First-principles data

Within PBEsol, Y5O in R-3m, #166 is found to have a lowest Γ-point phonon frequency excluding acoustic modes (imaginary reported as negative) of 35.75 cm⁻¹.
Ru3In2B2 in Cmmm, #65 was studied in PBEsol, where its lowest Γ-point phonon frequency excluding acoustic modes (imaginary reported as negative) equals 43.31 cm⁻¹.
Within SevenNet-l3i5 (machine-learned potential), ScAgIn2 in Fm-3m is found to have a lowest Γ-point phonon frequency excluding acoustic modes (imaginary reported as negative) of 69.12 cm⁻¹.
Ag7Al in P-1, #2 was studied in PBEsol, where its lowest Γ-point phonon frequency excluding acoustic modes (imaginary reported as negative) equals 64.32 cm⁻¹.
Within MACE-MPA-0 (machine-learned potential), Cr4CoGaS8 in F-43m is found to have a lowest Γ-point phonon frequency excluding acoustic modes (imaginary reported as negative) of 107.3 cm⁻¹.
SrCa3Co2Ag2N2 in Fmmm, #69 was studied in PBEsol, where its lowest Γ-point phonon frequency excluding acoustic modes (imaginary reported as negative) equals 26.12 cm⁻¹.
LuCuHgAs2 in P3m1, #156 was studied in PBEsol, where its lowest Γ-point phonon frequency excluding acoustic modes (imaginary reported as negative) equals 45.96 cm⁻¹.
Within PET-MAD-S 1.6 (machine-learned potential), GeSc2S4 in C2/m is found to have a lowest Γ-point phonon frequency excluding acoustic modes (imaginary reported as negative) of 35.73 cm⁻¹.
Within AM05, AuAlSe2 in I-42d, #122 is found to have a lowest Γ-point phonon frequency excluding acoustic modes (imaginary reported as negative) of -32.11 cm⁻¹.
Ru3CoNiAl5 in P4mm was studied in PBEsol, where its lowest Γ-point phonon frequency excluding acoustic modes (imaginary reported as negative) equals 85.12 cm⁻¹.
Within LDA, CO2 in Pnma, #62 is found to have a lowest Γ-point phonon frequency excluding acoustic modes (imaginary reported as negative) of 58.28 cm⁻¹.
CsRbSn2O3 in R-3m, #166 was studied in LDA, where its lowest Γ-point phonon frequency excluding acoustic modes (imaginary reported as negative) equals -42.61 cm⁻¹.
Within PET-OMat-S (machine-learned potential), Bi2S2Se in Immm, #71 is found to have a lowest Γ-point phonon frequency excluding acoustic modes (imaginary reported as negative) of 30.77 cm⁻¹.
Within PET-OMat-S (machine-learned potential), FeNi2Pd2Cu3 in P4mm, #99 is found to have a lowest Γ-point phonon frequency excluding acoustic modes (imaginary reported as negative) of 116.3 cm⁻¹.
Within PET-OMAD-S (machine-learned potential), WSiC2 in P63mc, #186 is found to have a lowest Γ-point phonon frequency excluding acoustic modes (imaginary reported as negative) of 54.42 cm⁻¹.
Within HSE06, CaAuHg3 in I4mm, #107 is found to have a lowest Γ-point phonon frequency excluding acoustic modes (imaginary reported as negative) of 32.24 cm⁻¹.
Within GFN1-xTB (tight binding), In3BP4 in Amm2 is found to have a lowest Γ-point phonon frequency excluding acoustic modes (imaginary reported as negative) of -104.5 cm⁻¹.
HfPdPb in F-43m was studied in PBEsol, where its lowest Γ-point phonon frequency excluding acoustic modes (imaginary reported as negative) equals 127.8 cm⁻¹ and its birefringence (ne − no) equals 0.000.
BaCaNi2Si2 in P4mm was studied in MACE-MPA-0 (machine-learned potential) (remark: doubtful: it relaxed to a cell whose proportions differ from the given one's by over 8%), where its lowest Γ-point phonon frequency excluding acoustic modes (imaginary reported as negative) equals 60.23 cm⁻¹.
Rb2Li2RhO4 in C2/m was studied in SevenNet-l3i5 (machine-learned potential), where its lowest Γ-point phonon frequency excluding acoustic modes (imaginary reported as negative) equals 58.36 cm⁻¹.
Within SevenNet-l3i5 (machine-learned potential), LiSr2AuO4 in P4/mmm, #123 is found to have a lowest Γ-point phonon frequency excluding acoustic modes (imaginary reported as negative) of 80.51 cm⁻¹.
Co7SnAl4 in P-3m1, #164 was studied in PBEsol, where its lowest Γ-point phonon frequency excluding acoustic modes (imaginary reported as negative) equals 81.18 cm⁻¹.
Within MACE-MPA-0 (machine-learned potential), Cr4Fe2PtNi3 in P4mm, #99 is found to have a lowest Γ-point phonon frequency excluding acoustic modes (imaginary reported as negative) of 78.59 cm⁻¹.
CoAu5 in C2/m, #12 was studied in PET-OMat-S (machine-learned potential), where its lowest Γ-point phonon frequency excluding acoustic modes (imaginary reported as negative) equals 49.63 cm⁻¹.